Calculated properties

LDA run on B3Al5As3Sb5 (R3m) finished: calculated band gap = 0.00 eV
HSE06+D3 run on C5H6N4O (P21) finished: calculated band gap = 3.38 eV
HSE06 run on BiCrCl₆ (bismuth chromium chloride) (C2, #5), parallel spins finished: calculated band gap = 3.15 eV
PBE0 run on Sn4Ge4SeSTe6 (Pm), -2% biaxial strain in the (001) plane (remark: doubtful) finished: calculated band gap = 0.83 eV